- O₂ adsorbed on C₂H₅-precovered Ru(0001) with 5.9 C₂H₅ per nm², surface cell area 1.02 nm²: rev-vdW-DF2 (remark: an adsorbed state may be short-lived) sum of net atomic Bader charges over the adsorbate -0.99 e, change in work function due to adsorption 0.46 eV, harmonic ν_max of the adsorbate 578 cm⁻¹